Task: estimate the PBE0-D3(BJ)//ωB97X-D3(BJ) result for the gas-phase dissociation PMe2(iPr) → PMe2 + iPr (remark: not checked against measurements).
Answer: BDE at 0 K 2.74 eV

Q: What does r²SCAN+rVV10 give for a surface O atom (bonded to 2 Al, and to Al of the adsorbate; accepting an H bond from O; level with the adsorbate-free surface's top heavy atom) beside the adsorbed product of the step O-AlMe2* + H2O → O-AlMe(OH)* + CH4 (earlier: AlMe3 monomer binds at O-H and loses Me as CH4) on hydroxylated alpha-phase Al2O3 (0001) with 15.3 × 10¹⁴ bridging OH groups per cm² (coverage 0.73 per nm²) (remark: the product may have lower forms)?
A: The shortest O–Al bond is 1.79 Å, the longest O–Al bond is 1.89 Å, the O(surface)-Al(adsorbate) bond distance is 1.77 Å and the H···acceptor distance of the hydrogen bond accepted from O is 2.16 Å.

Task: estimate the r²SCAN+rVV10 result for (1-ethyl-1,4-cyclohexadiene)(ethylbenzene)ruthenium adsorbed on a full inhibitor layer of butylphosphonic acid (bound by BuPO3H2 + OH* → PC4H10O3* + H2O; 3.4 per nm²) on non-crystalline SiO2 with 4.1 surface OH groups per square nanometer (1.45 nm² cell) (remark: one patch of a glass that a learned potential made; the slab has a lower form).
Answer: closest H···O contact, H of the molecule to O of an inhibitor 2.36 Å, h(Ru) of the precursor above the uppermost heavy atom of the unperturbed layer 0.5 Å and net molecular charge in the adsorbed state (Bader partitioning) 0.02 e

Task: estimate the r²SCAN on r²SCAN+rVV10 geometries result for intact adsorbed InMe3 on hydroxylated m-HfO2(-111) with terminal and bridging OH coverages of 2.3 and 2.3 nm⁻² (coverage 0.76 per nm²).
Answer: vacuum level (VL) shift due to the adsorbate, referenced to the adsorbate-free surface -0.23 eV